DFT results

adsorbed Ru cluster of 2 atoms on alpha-cristobalite SiO₂ (101) having 4.9 NH₂ sites per nm² by r²SCAN+rVV10 (remark: the surface is metastable, as it has a lower form; this method missed its lab check; reactions weren't searched for, so a lower one may exist) => ΔE (surface-bond-breaking vs lowest-energy intact configuration) -0.71 eV